Calculated properties

CaZrGeO₅ (C2/c, monoclinic), biaxially strained by +0.8% in the (001) plane by r²SCAN -> maximum distance from Ge to its first-shell neighbors 1.761 Å, out-of-plane strain normal to (001) -0.609 %
GeSi2 (Imma), -0.5% uniaxial strain along [010] by r²SCAN -> maximum distance from Ge to its first-shell neighbors 2.433 Å, mean ε_trans 0.096 %
Si₂Ge₃C (Imm2, orthorhombic), biaxially strained by +0.5% in the (001) plane by r²SCAN -> maximum distance from Ge to its first-shell neighbors 2.401 Å, out-of-plane strain normal to (001) -0.353 %
Sn2Ge2S3Se (Cm) by GGA-PBEsol (remark: doubtful) -> maximum distance from Ge to its first-shell neighbors 3.137 Å
Ti4Ta4SiGe3 (Amm2), -2.4% biaxial strain in the (100) plane by GGA-PBEsol -> maximum distance from Ge to its first-shell neighbors 2.728 Å, out-of-plane strain normal to (100) 1.146 %
Ge₃O₄ (P2₁/c, monoclinic), +0.75% strain applied along the [001] axis by r²SCAN+rVV10 -> maximum distance from Ge to its first-shell neighbors 1.931 Å, mean ε_trans -0.294 %
CrB-type YGe (Cmcm, orthorhombic), biaxially strained by -1.6% in the (001) plane by r²SCAN -> maximum distance from Ge to its first-shell neighbors 3.162 Å, out-of-plane strain normal to (001) 1.016 %
GeSi5 (Imm2), +2% uniaxial strain along [001] by GGA-PBEsol -> maximum distance from Ge to its first-shell neighbors 2.408 Å, mean ε_trans -0.539 %
Cu2GeS2Se (Imm2), -0.5% biaxial strain in the (001) plane by r²SCAN -> maximum distance from Ge to its first-shell neighbors 2.460 Å, out-of-plane strain normal to (001) 0.591 %
PbGe3Si (Imm2) by r²SCAN -> maximum distance from Ge to its first-shell neighbors 2.679 Å
HfGe2 (Cmcm), -1.5% biaxial strain in the (010) plane by r²SCAN -> maximum distance from Ge to its first-shell neighbors 2.858 Å, out-of-plane strain normal to (010) 1.337 %
ordered K₂Si₀.₅Ge₀.₅P₂ (I222, orthorhombic), -2% strain applied along the [001] axis by r²SCAN -> maximum distance from Ge to its first-shell neighbors 2.346 Å, mean ε_trans 0.452 %
ordered Si₀.₅Ge₀.₅ (P2₁, monoclinic), -1% strain applied along the [100] axis by r²SCAN -> maximum distance from Ge to its first-shell neighbors 2.474 Å, mean ε_trans 0.166 %
GeSi3 (Pmmn) by r²SCAN -> maximum distance from Ge to its first-shell neighbors 2.405 Å